Computed values

Formula & Space group & observed & Functional & Result \\
\hline
ErRhBe & Pnma & - & DFT-PBE & density ρ 9.38 g/cm^3; energy relative to competing phases 38 meV/atom; density of states at the Fermi level 0.58 per eV per atom \\
UO3 (uranium trioxide) & Cmmm & UO3 (orthorhombic): density = 7.29 g/cm³ (printed as relative density) & DFT-r2SCAN & density ρ 6.10 g/cm^3; energy relative to competing phases 57 meV/atom; crystal binding energy relative to isolated atoms 6.66 eV per atom \\